PET-MAD (a learned potential) gives a-SiO$_2$ model A at +8.0% applied strain with N migrating along O-Si(IV)-O around site 59 (Si-O-Si = 133° and 174°) a formation energy relative to the atom in crystalline Si of 2.84 eV and an energy change in the hop of 1.60 eV.
HSE06 (CP2K, on a learned potential's structure) predicts that As hopping along Si²⁺-O-Si⁴⁺ at a Si(111)/SiO2 interface, model A (across 5: Si-O-Si 130°) at +0.4% strain has a formation energy relative to the atom in crystalline Si of 2.58 eV and an energy change in the hop of -0.131 eV.
HSE06 (CP2K, on a learned potential's structure) gives germanium diffusion via O–Si⁴⁺–O around site 20 in the -5.0%-strained SiO$_2$/Si(110) interface model D (∠Si–O–Si = 140° and 144°) a formation energy relative to the atom in crystalline Si of 5.90 eV and a migration barrier of 0 eV.
r2SCAN (CP2K, relaxed) gives Ga hopping along Si⁴⁺-O-Si⁴⁺ in amorphous SiO2 with an oxygen vacancy (across 47: Si-O-Si 167°) a formation energy relative to the atom in crystalline Si of 3.18 eV and an energy change in the hop of -0.510 eV.
PET-MAD (a learned potential) predicts that P hopping along Ge(for Si²⁺)-O-Si³⁺ at a Si(001)/SiO2 interface, model B (across 19: Si-O-Si 148°) at -1.2% strain has a formation energy relative to the atom in crystalline Si of 4.08 eV and an energy change in the hop of 1.29 eV.
PET-MAD (a learned potential) gives Si hopping along Si¹⁺-Si³⁺-O at a Si(110)/SiO2 interface, model C (entry 55: Si-Si 2.40 Å, Si-O-Si 142°) at -4.0% strain a formation energy relative to the atom in crystalline Si of 3.76 eV and a migration barrier of 2.07 eV.
hybrid DFT (HSE06) gives boron diffusion via the Si⁰–Si²⁺–O pathway at the SiO$_2$/Si(110) interface (model E, entry 52, d(Si–Si) = 2.36 Å, ∠Si–O–Si = 146°) a formation energy relative to the atom in crystalline Si of 2.90 eV, an energy change in the hop of -1.07 eV and a migration barrier of 1.21 eV.
hybrid DFT (HSE06) gives phosphorus moving along the Si(I)–O–Si(II) linkage with a bond angle of 146° at a rough interface between (001) silicon and SiO$_2$ (across 19) a formation energy relative to the atom in crystalline Si of 2.50 eV, an energy change in the hop of 0.536 eV and a migration barrier of 0.579 eV.
hybrid DFT (HSE06) gives Si(001)/SiO$_2$ interface model A, Si migration path SiH$_2$-Si(4+)-O (one O replaced by SiH$_2$, around #19, Si-O-Si 144 and 155 deg) a formation energy relative to the atom in crystalline Si of 3.68 eV and an energy change in the hop of 0.232 eV.
PET-MAD (a learned potential) predicts that Si hopping along Si³⁺-O-C(for Si⁴⁺) at a Si(110)/SiO2 interface, model D (across 32: Si-O-Si 178°) at +4.0% strain has a formation energy relative to the atom in crystalline Si of 2.52 eV and an energy change in the hop of -1.62 eV.
PET-MAD (a learned potential) predicts that Tl hopping along C(for Si¹⁺)-O-Si⁴⁺ at a Si(110)/SiO2 interface, model A (across 33: Si-O-Si 160°) at -4.5% strain has a formation energy relative to the atom in crystalline Si of 0.161 eV and an energy change in the hop of 2.16 eV.
HSE06 (VASP, on relaxed structures) predicts that the carbon jump from O-site NH via Si⁴⁺ to O, around site 17 (Si-O-Si bond angles 135° and 117°) in model A of the Si(110)/SiO$_2$ interface strained by -3.5% has a formation energy relative to the atom in crystalline Si of 3.28 eV and an energy change in the hop of 1.82 eV.
PET-MAD (a learned potential) predicts that Si migration along the O–Si⁴⁺–NH path (NH substituting for O) at the Si(001)/SiO$_2$ interface (model A, around site 19, Si–O–Si angles of 144° and 155°) has a formation energy relative to the atom in crystalline Si of 2.95 eV and an energy change in the hop of 0.654 eV.
PET-MAD (a learned potential) predicts that As hopping along NH(for O)-Si⁴⁺-O at a Si(111)/SiO2 interface, model D (around 14: Si-O-Si 133° and 164°) has a formation energy relative to the atom in crystalline Si of 5.64 eV and an energy change in the hop of -0.521 eV.
PET-MAD (a learned potential) gives the O-Si(IV)-O hopping route for lead at the Si(110)/SiO$_2$ boundary strained to +5.0% (structure A, around site #12, 131° and 129° Si-O-Si angles) a formation energy relative to the atom in crystalline Si of 2.42 eV and an energy change in the hop of 0.416 eV.
PET-MAD (a learned potential) predicts that N hopping along C(for Si⁴⁺)-O-Si⁴⁺ in amorphous SiO2, model A (across 1: Si-O-Si 119°) has a formation energy relative to the atom in crystalline Si of 2.18 eV, an energy change in the hop of 0.711 eV and a migration barrier of 1.08 eV.
r2SCAN (CP2K, on a learned potential's structure) predicts that Zn hopping along O-Si⁴⁺-O in amorphous SiO2, model A (around 80: Si-O-Si 138° and 171°) at +4.0% strain has a formation energy relative to the atom in crystalline Si of 1.64 eV and an energy change in the hop of 0.308 eV.
r2SCAN (VASP, on a learned potential's structure) gives Al hopping along O-Si⁴⁺-O at a Si(111)/SiO2 interface, model A (around 2: Si-O-Si 117° and 120°) a formation energy relative to the atom in crystalline Si of 2.80 eV and an energy change in the hop of 0.371 eV.
PET-MAD (a learned potential, repeats: 2x2x1) gives Si hopping along C(for Si²⁺)-O-Ge(for Si³⁺) at a Si(111)/SiO2 interface, model A (across 12: Si-O-Si 135°) a formation energy relative to the atom in crystalline Si of 0.858 eV and a migration barrier of 2.46 eV.
hybrid DFT (HSE06) gives P hopping along Si²⁺-O-Sn(for Si³⁺) at a Si(110)/SiO2 interface, model A (across 30: Si-O-Si 151°) at +5.0% strain a formation energy relative to the atom in crystalline Si of 3.16 eV and an energy change in the hop of -1.06 eV.
r2SCAN (VASP, relaxed) predicts that the Si⁰–Ge–CH$_2$ hop of germanium, with Ge in place of Si³⁺ and CH$_2$ in place of oxygen, in model G of the interface between (110) silicon and SiO$_2$ (entry path 7, Si–Si bond length 2.42 Å, Si–O–Si bond angle 128°) subjected to +4.0% strain has a formation energy relative to the atom in crystalline Si of 1.85 eV and an energy change in the hop of 0.0487 eV.
PET-MAD (a learned potential) gives amorphous SiO$_2$ model E with S moving along Si⁴⁺-O-Si⁴⁺ unit 34 (136° bridging angle) a formation energy relative to the atom in crystalline Si of 1.78 eV and a migration barrier of 0.749 eV.
hybrid DFT (HSE06) predicts that B diffusion via Si⁰–Ge–O (substitutional Ge on the Si²⁺ site) at the SiO$_2$/Si(001) interface (model A, entry 32, d(Si–Si) = 2.36 Å, ∠Si–O–Si = 142°) at strain ε = -5.0% has a formation energy relative to the atom in crystalline Si of 3.20 eV and an energy change in the hop of -0.721 eV.
r2SCAN (CP2K, relaxed) predicts that C migration along the Sn–Si³⁺–O path at the Si(110)/SiO$_2$ interface under -2.0% strain, with Sn replacing Si⁰ (model G, entry 7, Si–Si bond length 2.42 Å, Si–O–Si angle 128°) has a formation energy relative to the atom in crystalline Si of 1.78 eV and an energy change in the hop of 1.77 eV.
PET-MAD (a learned potential) predicts that As migration along Ge–O–Si⁴⁺ (Ge substituting for Si²⁺) at the Si(111)/SiO$_2$ interface under +0.4% strain (model A, across bridge 5, Si–O–Si angle 130°) has a formation energy relative to the atom in crystalline Si of 2.48 eV and an energy change in the hop of 1.03 eV.
PET-MAD (a learned potential) gives Tl hopping along O-Hf(for Si⁴⁺)-O at a rough Si(001)/SiO2 interface (around 20: Si-O-Si 142° and 172°) a formation energy relative to the atom in crystalline Si of -2.18 eV and a migration barrier of 4.84 eV.
PET-MAD (a learned potential) gives Be migration along the Si¹⁺–O–Si⁴⁺ path at the Si(110)/SiO$_2$ interface (model C, crossing 10, ∠Si–O–Si = 135°) a formation energy relative to the atom in crystalline Si of -0.188 eV and a migration barrier of 1.31 eV.
PET-MAD (a learned potential) gives Si hopping along O-Si⁴⁺-CH2(for O) at a Si(001)/SiO2 interface, model A (around 3: Si-O-Si 124° and 162°) at -5.0% strain a formation energy relative to the atom in crystalline Si of 4.21 eV and an energy change in the hop of 0.0673 eV.
PET-MAD (a learned potential) gives Si hopping along O-Sn(for Si⁴⁺)-O at a rough Si(001)/SiO2 interface (around 13: Si-O-Si 132° and 121°) at +6.0% strain a formation energy relative to the atom in crystalline Si of 0.84 eV and an energy change in the hop of 0.188 eV.
PET-MAD (a learned potential) predicts that O hopping along O-Si⁴⁺-CH2(for O) in amorphous SiO2, model E (around 31: Si-O-Si 120° and 120°) has a formation energy relative to the atom in crystalline Si of 4.27 eV and a migration barrier of 1.93 eV.
PET-MAD (a learned potential) gives the C atom jumping along Si(0)–Si(III)–O in Si(110)/SiO$_2$ interface model A (entry 8, Si–Si = 2.34 Å, Si–O–Si = 134°) at strain ε = -7.0% a formation energy relative to the atom in crystalline Si of 0.244 eV and an energy change in the hop of 4.44 eV.
PET-MAD (a learned potential) predicts that the Pb diffusion hop along the Ge–Si¹⁺–O path with Ge on the Si⁰ site in Si(110)/SiO$_2$ interface model C (entry 45, d(Si–Si) = 2.39 Å, ∠Si–O–Si = 141°) at strain ε = +3.2% has a formation energy relative to the atom in crystalline Si of 2.34 eV and an energy change in the hop of -1.56 eV.